Calculated properties

HSE06 predicts that Sc₅ZrIn₄ (P4/mmm) has a computed energy gap of 0.00 eV.
r²SCAN predicts that HfNi₇As₂ (I4/mmm) has a computed energy gap of 0.00 eV.
rVV10 predicts that a sheet of SnPt3S8 (P2/m) (2 layers) has a computed energy gap of 1.00 eV.
r2SCAN+D3(BJ)-ATM predicts that a La₂ScTiO₆(010) slab (P2₁/c) (5.7 Å film) has a computed energy gap of 0.89 eV.
r²SCAN predicts that a PtAg(101̄1) slab (P3̄m1) (9.3 Å film) has a computed energy gap of 0.00 eV.
HSE06 predicts that the (10-10) surface of CsBr (P63/mmc) (12.9 Å film) has a computed energy gap of 4.81 eV. Experiment gives bulk CsBr (Pm-3m) a band gap of 7.18 eV.
HSE06 predicts that the (010) surface of V4W5 (C2/m) (4.3 Å film) has a computed energy gap of 0.00 eV.
SG4 predicts that a TaNbNi(100) slab (Fddd) (7.5 Å film) has a computed energy gap of 0.00 eV.
r²SCAN gives the (11-20) surface of MgTi4InN2 (P-6m2) (4.6 Å film) a computed energy gap of 0.00 eV.
r2SCAN+SOC gives Hg₂Zn₃SeTe₄ (R3m) a computed energy gap of 0.00 eV.
HSE06 gives the (11-20) surface of Mg2CdZnSe4 (P3m1) (4.2 Å film) a computed energy gap of 3.66 eV.
GAM predicts that an ultrathin sheet of In₈Te₅SeS₂ has a computed energy gap of 1.43 eV.
mBEEF predicts that PbSn₅S₆ (C2/m) has a computed energy gap of 0.00 eV.
PBEsol predicts that Cd₃PtAu₂ (P4/mmm) has a computed energy gap of 0.00 eV.
r²SCAN gives Cu2HfAs2 (P-3m1) a computed energy gap of 0.00 eV.
HSE06 gives a Cu₅In(101̄0) slab (P6̄2m) (4.0 Å film) a computed energy gap of 0.00 eV.
r²SCAN predicts that an In₄P₃Sb(112̄0) slab (R3m) (8.5 Å film) has a computed energy gap of 1.36 eV.
PBEsol predicts that a Hg₂Zn₂SeTe₃(112̄0) slab (P3m1) (6.6 Å film) has a computed energy gap of 1.43 eV.
PBEsol predicts that a Ti₈Si(100) slab (I4/mmm) (8.6 Å film) has a computed energy gap of 0.00 eV.
r2SCAN+rVV10 predicts that HfZrS₂Te₂ (P2/m) has a computed energy gap of 0.00 eV.
HISS gives MgNbCo₂ (Fm3̄m) a computed energy gap of 0.00 eV.
r²SCAN predicts that Li₁₂TaBi₃O₁₆ (R3m) has a computed energy gap of 2.16 eV.
r²SCAN predicts that a (010)-oriented film of Ta₃Mo₂Rh (about 13 Å thick ({110} on the underlying cubic axes), with W for the outermost Mo) has a computed energy gap of 0.00 eV.
PBEsol gives a Sc₂NiIn(110) slab (P4/mmm) (11.2 Å film) a computed energy gap of 0.00 eV.
PBEsol+SOC predicts that CuCo₃Al₂ (P4/mmm) has a computed energy gap of 0.00 eV.
HISS predicts that an IrSi(010) slab (P2₁/c) (20.5 Å film) has a computed energy gap of 0.00 eV.
HSE06 predicts that a ScCoH₃(100) slab (Cmcm) (6.9 Å film) has a computed energy gap of 0.64 eV.
HSEsol gives a Pd₈Au(100) slab (I4/mmm) (8.3 Å film) a computed energy gap of 0.00 eV.
HSE06 gives a TaMo(100) slab (P4/nmm) (4.8 Å film) a computed energy gap of 0.00 eV.
rMS-RPBEl gives a GaAl₃BAs₅(100) slab (Imm2) (7.7 Å film) a computed energy gap of 0.69 eV.
r2SCAN+rVV10 gives the (010) surface of Sc3InGaN5 (Imm2) (4.5 Å film) a computed energy gap of 1.59 eV.
HISS gives the (100) surface of Li2SrAsH (Cmcm) (6.3 Å film) a computed energy gap of 2.15 eV.